Computed values

hydroxylated (-111) surface of monoclinic HfO2 with 2.3 terminal OH/nm² and 2.3 bridging OH/nm², band of the antisymmetric C-H stretch of CH3 bonded to C (2 modes per cell) at the reacting site after the step OH* + EtSH → SEt* + H2O, cell area 1.3 nm²; r²SCAN+rVV10 (remark: not checked against measurements; the product may have lower forms); integrated IR absorption intensity per cell, polarised along the surface normal 22 km/mol
OH/H2O-terminated GaN(0001) (3:1 ratio, all surface Ga atoms capped), band of the scissor of OH2 bonded to Ga (the higher in wavenumber of 2 such; one mode per cell), cell area 1.0 nm²; r²SCAN+rVV10 (remark: not checked against measurements; the slab has an unscreened polarization field); integrated IR absorption intensity per cell, polarised along the surface normal 8.3 km/mol
otherwise H-covered Si(110), band of the bend of SiH bonded to three Si (2 modes per cell) at the reacting site after the step Si2H6(g) → Si2H5* + H* (at two bonded surface atoms (bare Si and bare Si)), 1.3 nm² cell; rev-vdW-DF2 (remark: not checked against measurements; the product may have lower forms); integrated IR absorption intensity per cell, polarised along the surface normal 1.6 km/mol
α-cristobalite SiO2(101) surface with 4.9 single silanol groups per nm², band of the rock of CH3 bonded to Si (mixed with the antisymmetric Si-C stretch of CH3 bonded to Si; the 4th highest in wavenumber of 4 such; one mode per cell) at the reacting site after the step O-H* + SiMe3Cl → O-SiMe2Cl* + CH4, cell area 1.6 nm²; PBEsol (remark: not checked against measurements; the product may have lower forms); integrated IR absorption intensity per cell, polarised along the surface normal 0.0 km/mol
clean Si0.75Ge0.25(001)-2×1, band of the rock of SiH2 bonded to two Si (mixed with the wag of H bonded to two Si; motion of the slab's own bonds; the higher in wavenumber of 2 such; one mode per cell) at the reacting site after the step Si2H6(g) → Si2H5* + H* (at the two atoms of one dimer (bare Si and bare Si)), cell area 2.4 nm²; r²SCAN+rVV10 (remark: not checked against measurements; this method's intensities are noisy on Si and Ge, and weak ones by twofold or more; the product may have lower forms); integrated IR absorption intensity per cell, polarised along the surface normal 1.9 km/mol
β-Si3N4(0001) functionalized with NH2 at 6.0/nm² and NH at 6.0/nm², band of the symmetric Si-N stretch of NH bonded to two Si (mixed with the rock of CH3 bonded to Si; symmetric Si-C stretch of CH3 bonded to Si; one mode per cell) at the reacting site after the step N-H* + SiMe2(NMe2)2 → N-SiMe2(NMe2)* + HNMe2, cell area 1.5 nm²; PBEsol (remark: not checked against measurements; the product may have lower forms; less sure, as it couples to atoms that were held); integrated IR absorption intensity per cell, polarised along the surface normal 1.1 km/mol
bare Ru(0001) surface, band of the umbrella of CH3 bonded to N (mixed with the antisymmetric deformation of CH3 bonded to N; 2 modes per cell) at the reacting site before the step NMe2* + H* → HNMe2 (earlier: HNMe2 dissociates at a bond to H), cell area 1.0 nm²; rev-vdW-DF2 (remark: not checked against measurements); integrated IR absorption intensity per cell, polarised along the surface normal 2.8 km/mol
Ge(110) covered with hydrogen except at the reacting site, band of the bend of GeH bonded to three Ge (4 modes per cell) at the reacting site before the step SiH3* → SiH* + H2(g) (at two bonded surface atoms (Ge-SiH3 and Ge-H)), cell area 1.4 nm²; PBEsol (remark: not checked against measurements); integrated IR absorption intensity per cell, polarised along the surface normal 1.1 km/mol